a 6-atom Ti cluster on bare TiC(100), lowest flat-lying form
functional: r2SCAN+rVV10
minimum Ti–Ti distance within the cluster: 2.57 angstrom
d_min(C_surf): 2.07 angstrom
overall charge state of the cluster from Bader charge analysis: 4.30 e
total Hirshfeld spin moment of the cluster: 3.2 Bohr magnetons
metal–support adhesion energy of the whole cluster, with the free cluster held in its adsorbed shape (positive if bound): 15.66 eV